Simulation summary

Task: estimate the HSE06 result for ScCuSrTe3 (Cmcm, #63).
Answer: theoretical direct band gap 1.24 eV